Calculated properties

Q: What does HSE06 give for Ra3SnO4(O2) (space group Pmmm, No. 47)?
A: The magnetic moment is 0.00 μB/atom.

Task: estimate the HSE06+D3 result for TiGeBr6 (space group P31m).
Answer: formation energy -0.94 eV/atom

Task: estimate the r²SCAN+U result for Cu4VPCl6 (space group F-43m).
Answer: formation energy -0.72 eV/atom

Task: estimate the r2SCAN result for Li3Sc3Nb2C4 (space group R-3m, No. 166).
Answer: mass density 3.44 g/cm^3, decomposition energy ΔE_d (compound minus competing phases) 26 meV atom⁻¹, cohesive energy 5.54 eV/atom and DOS(E_F) 0.30 per eV per atom

Q: What does r2SCAN give for CsAsTeO6 (space group Imma, No. 74)?
A: The magnetic moment is 0.00 μB/atom.

Q: What does r2SCAN give for lithium chromite (space group Fd-3m, No. 227)?
A: The mass density is 4.37 g/cm^3, the decomposition energy ΔE_d (compound minus competing phases) is -127 meV atom⁻¹ and the cohesive energy is 5.11 eV/atom.

Task: estimate the r2SCAN result for CaMn3Fe3P4 (space group P-6m2, No. 187).
Answer: mass density 5.60 g/cm^3, cohesive energy 4.15 eV/atom and DOS(E_F) 0.441 per eV per atom

Q: What does r²SCAN0 give for elpasolite Cs2NaScF6 (space group Fm-3m, No. 225)?
A: The magnetic moment is 0.00 μB/atom.

Task: estimate the r²SCAN, on the structure from r²SCANh result for BeTiN2 (space group P3m1).
Answer: electronic contribution to the dielectric constant (r2SCAN) 9.30

Task: estimate the spin-polarised G0W0@r²SCAN (with PBEsol+U's spin-orbit coupling added) result for MnSi2O5 (space group C2/c) (start: r²SCAN).
Answer: G0W0 quasiparticle band gap including spin-orbit coupling (r2SCAN starting point) 6.56 eV, energy separation between spin-up and spin-down conduction band minima from single-shot GW on r2SCAN with SOC 0.00 eV and energy of the lowest unoccupied d level above the conduction band minimum (G0W0 on r2SCAN, with SOC) 0.00 eV

Task: estimate the r²SCAN+rVV10 result for Th2AsI2 (space group R-3m).
Answer: mass density 7.78 g/cm^3, cohesive energy 5.19 eV/atom and DOS(E_F) 0.471 per eV per atom

Q: What does r2SCAN give for FeNiSi2 (space group R3)?
A: The mass density is 6.57 g/cm^3, the decomposition energy ΔE_d (compound minus competing phases) is -2 meV atom⁻¹, the cohesive energy is 5.05 eV/atom and the DOS(E_F) is 0.17 per eV per atom.

Q: What does HSE06 give for NaZnP (space group P63/mmc)?
A: The computed band gap is 1.86 eV.

Q: What does r²SCAN+rVV10 give for Cs2BaSrBi2 (space group P21/m)?
A: The V/N is 47.4 Å^3/atom.

Q: What does r2SCAN give for Mo5O2F13 (space group Cmmm, No. 65)?
A: The formation energy is -2.51 eV/atom.

Task: estimate the r2SCAN result for Sr6Ni2O9 (space group I4/m, No. 87).
Answer: largest atomic magnetic moment 1.81 μ_B, μ_0M_s 0.00 T and energy change from FM to the most stable non-FM ordering -6 meV per magnetic atom

Q: What does r2SCAN give for Mo2B4C (space group P63/mmc, No. 194)?
A: The shear modulus μ is 228 GPa and the modulus of elasticity in tension is 551 GPa.

Q: What does HSE06 give for Ca3Ag2Zn2P4 (space group P-3m1, No. 164)?
A: The computed band gap is 0.08 eV.

Task: estimate the HSE06 result for HfTaO3N (space group P21, No. 4).
Answer: V/N 10.8 Å^3/atom

Q: What does a search for the first decomposition (r²SCAN), in part estimated by learned potentials give for Co5(PO4)3 (space group C2, No. 5)?
A: The weight fraction released as O2 in the first step is 11.0 %.

Task: estimate the r²SCAN+rVV10 result for magnesium tellurite molybdate (space group P21212, No. 18).
Answer: computed min. direct gap 3.39 eV

Task: estimate the r²SCAN+U result for CrWOF4 (space group P-1, No. 2).
Answer: computed min. direct gap 1.61 eV

Task: estimate the PBE result for LiMgRhPd (space group F-43m, No. 216).
Answer: V/N 14.4 Å^3/atom

Q: What does r²SCAN+U give for LiMo2O4 (space group P4122, No. 91)?
A: The maximum spin polarization of the current over all directions is 0.0 %, the maximum altermagnetic splitting ΔE_max is 0.00 eV, the avg. altermagnetic splitting ΔE_avg is 0.000 eV and the energy of the lowest non-altermagnetic order relative to the lowest altermagnetic order is -0.4 meV per magnetic atom.